tetragonal Au₂O₂Se (I4/mmm, tetragonal) / PBEsol / density 11.85 g/cm³ / mean distance to the nearest neighbour 2.357 Å / lattice constant a 3.676 Å / lattice constant c 10.47 Å / mean distance from the Au site to its 4 nearest neighbours 2.208 Å